Simulation summary

r²SCAN predicts that Sc on AlGaSb2(110) has an interface energy of -2.51 J/m².

r²SCAN+rVV10 gives the Pb(111)–Si-ended FeSi-structured CoSi(111) interface a work of separation of 1.74 J/m², a work of adhesion (at most twice the metal's surface energy) of 0.93 J/m², a contact angle of 0 degrees and a spacing of 1.78 Å.

r²SCAN with HSE06 band edges predicts that the Ti3Pt5/6H-SiC(0001) interface (remark: this method failed its lab check) has an electron barrier of 1.26 eV and a hole barrier of 1.64 eV.

r²SCAN with HSE06 band edges gives the NbGa3/c-BN(110) interface (remark: this method failed its lab check) an electron barrier of 2.73 eV and a hole barrier of 3.05 eV.